Simulation summary

* MnPd4 [I4/m]: N12 (remark: not the ground state) DOS near E_F (about ±0.2 eV) 1.072 states/eV per atom, spin polarization around the Fermi energy 6.87 %, largest atomic spin magnetic moment 3.876 Bohr magnetons
* Ti2RuNi2Al5 [P4/mmm], (101) surface, 8.6 Å film: r2SCAN+rVV10 DOS near E_F (about ±0.2 eV) 0.705 states/eV per atom
* Ru5Rh [R32]: r2SCAN+D3(BJ) DOS near E_F (about ±0.2 eV) 0.868 states/eV per atom
* LaZnAl [Imm2]: r2SCAN+D4 DOS near E_F (about ±0.2 eV) 0.439 states/eV per atom
* hexagonal FeNiGe: optB88-vdW (remark: not the ground state) DOS near E_F (about ±0.2 eV) 1.016 states/eV per atom, spin polarization around the Fermi energy -57.14 %, largest atomic spin magnetic moment 2.270 Bohr magnetons
* TaWAu, slab model of the (100) surface, about 8 Å thick, with Cu for the outermost Au: HISS DOS near E_F (about ±0.2 eV) 0.514 states/eV per atom
* Zr3C2 [R-3m], (11-20) surface, 5.0 Å film: r2SCAN+SOC DOS near E_F (about ±0.2 eV) 0.707 states/eV per atom
* Ta2V2C3(0 0 1) slab [C2/m], 10.0 Å film: HSE06 hybrid DFT DOS near E_F (about ±0.2 eV) 0.356 states/eV per atom
* Pd5In2Ge(1 0 0) slab [Pbam], 5.6 Å film: DFT (PBEsol) DOS near E_F (about ±0.2 eV) 0.438 states/eV per atom
* rutile tungsten dioxide(1 0 1) slab [P42/mnm], 4.7 Å film: DFT (PBEsol) DOS near E_F (about ±0.2 eV) 0.354 states/eV per atom
* Hf2ZrIn3(0 1 0) slab [Cmmm], 13.1 Å film: optB88-vdW DOS near E_F (about ±0.2 eV) 0.700 states/eV per atom
* MgMo2Si2(1 0 0) slab [P4/mbm], 6.6 Å film: HSEsol DOS near E_F (about ±0.2 eV) 0.614 states/eV per atom